formula	space group	system	method	remark	calculated bandgap [eV]
InPd<sub>2</sub>Pt	P4/mmm, No. 123	-	optB88-vdW	-	0.00
RbSeO2F	P21/m	-1.6% biaxial strain in the (001) plane	r2SCAN meta-GGA	-	3.81
SbAs3S4Te2	Cm	-	M08-HX	-	3.17
Ba<sub>2</sub>Ca<sub>2</sub>Zn<sub>2</sub>AsPBi<sub>2</sub>	Cm, No. 8	-	DFT (PBEsol)	doubtful: the gap is so narrow that the bands may be crossed or inverted	0.06
InAlB<sub>8</sub>P<sub>6</sub>Sb<sub>4</sub>	Pm, No. 6	-	r2SCAN meta-GGA	-	0.38
K<sub>4</sub>CuAgSbBi	Cm, No. 8	uniaxially strained by +1% along [001]	GW (G0W0 from r2SCAN)	-	1.74
MnRaTeO<sub>6</sub>	P312, No. 149	6 GPa	r2SCAN meta-GGA	-	2.18
C4H8N10S8	P-1	-	HSE06+D3(BJ)	-	1.87